Bis(cyclopentadienyl)dimethylhafnium adsorbed on a full inhibitor layer of butanethiol (bound by BuSH → C4H9S* + ½ H2; 6.1 per nm²), less one molecule per cell, on clean W(110) (1.48 nm² slab cell, gas phase at 10 Pa) was studied in transition-state theory on optB88-vdW//r2SCAN+rVV10 (remark: not checked against measurements; the reference layer relaxed to a lower form; with estimated vibrations), where its log10 of the equilibrium fractional coverage by the intact molecule, ignoring reactions (250 °C) equals -7.3.
Within transition-state theory on r2SCAN+rVV10, Si(NCO)4 adsorbed on a full inhibitor layer of (dimethylamino)trimethylsilane (bound by SiMe3(NMe2) + H* → SiC3H9* + C2H7N; 2.8 per nm²) on amorphous SiO2 surface with an OH density of 4.1 nm⁻² (1.45 nm² slab cell, gas phase at 10 Pa) (remark: not checked against measurements; one patch of a glass that a learned potential made; the slab has a lower form; with estimated vibrations) is found to have a log10 of the equilibrium fractional coverage by the intact molecule, ignoring reactions (250 °C) of -7.0.
MoO2Cl2 adsorbed on a full inhibitor layer of aniline (bound by aniline → aniline*; 1.3 per nm²), less one molecule per cell, on clean Ir(111) (1.59 nm² slab cell, gas phase at 10 Pa) was studied in transition-state theory on rev-vdW-DF2//r2SCAN+rVV10 (remark: not checked against measurements; a better pose may have been missed; with estimated vibrations), where its log10 of the equilibrium fractional coverage by the intact molecule, ignoring reactions (400 °C) equals 0.0.
MoCl5 adsorbed on a full inhibitor layer of phenylphosphonic acid (bound by PhPO3H2 → PC6H6O3* + ½ H2; 4.5 per nm²) on pristine (100) surface of TiN (1.78 nm² slab cell, gas phase at 10 Pa) was studied in transition-state theory on optB88-vdW//r2SCAN+rVV10 (remark: not checked against measurements; each molecule is taken to wait as the bound ion; the adsorbed precursor is ionized, so this holds only at about one per cell; with estimated vibrations), where its log10 of the equilibrium fractional coverage by the intact molecule, ignoring reactions (400 °C) equals -0.8.
MoF6 adsorbed on GaN(0001) with a mixed 3:1 OH:H2O termination, one group on every top Ga atom (1.05 nm² slab cell, gas phase at 10 Pa) was studied in transition-state theory on optB88-vdW//r2SCAN+rVV10 (remark: not checked against measurements; includes a surface proton's move; the polar slab has an unscreened field; the slab has a lower form), where its log10 of the equilibrium fractional coverage by the intact molecule, ignoring reactions (250 °C) equals -0.9.
Within transition-state theory on optB88-vdW//r2SCAN+rVV10, HfCl4 adsorbed on a full inhibitor layer of octylphosphonic acid (bound by OctPO3H2 → PC8H18O3* + ½ H2; 5.4 per nm²) on bare Cu(111) (1.48 nm² cell, gas at 10 Pa) (remark: not checked against measurements; with estimated vibrations) is found to have a log10 of the equilibrium fractional coverage by the intact molecule, ignoring reactions (250 °C) of -9.2.
MoO2Cl2 adsorbed on a full inhibitor layer of (dimethylamino)dimethyl(3,3,3-trifluoropropyl)silane (bound by SiMe2(C2H4CF3)(NMe2) → SiC7H15NF3* + ½ H2; 2.0 per nm²), less one molecule per cell, on clean Mo(110) (1.54 nm² slab cell, gas phase at 10 Pa) was studied in transition-state theory on r2SCAN+rVV10 (remark: not checked against measurements; with estimated vibrations), where its log10 of the equilibrium fractional coverage by the intact molecule, ignoring reactions (400 °C) equals 0.0.
MoCl5 adsorbed on aminated m-HfO2(001) (3.8 μ-NH2 and 3.8 μ-OH per nm²) (1.06 nm² slab cell, gas phase at 10 Pa) was studied in transition-state theory on r2SCAN+rVV10 (remark: not checked against measurements; the adsorbed molecule has a nearly broken bond; the slab has a lower form), where its log10 of the equilibrium fractional coverage by the intact molecule, ignoring reactions (250 °C) equals 0.0.